| compound | case | method | remark | ratio of the proton's diffusivity to the deuteron's (at 100 °C) | ratio of the proton's diffusivity to the deuteron's (at 200 °C) | ratio of the proton's diffusivity to the deuteron's (at 300 °C) | ratio of the proton's diffusivity to the deuteron's (at 400 °C) |
|---|---|---|---|---|---|---|---|
| interstitial H in amorphous InGaZnO4 (cooled at 270 K/ps) | 168-atom sample no. 4 | r2SCAN + transition-state theory | a learned potential made the glass; not checked against measurements | 1.7 | 1.7 | 1.7 | 1.7 |
| H interstitial in 1:1:4 (In:Ga:Zn) amorphous In-Ga-Zn oxide | 156-atom sample no. 4 | r2SCAN + transition-state theory | a learned potential made the glass; not checked against measurements | 3.2 | 2.3 | 1.9 | 1.7 |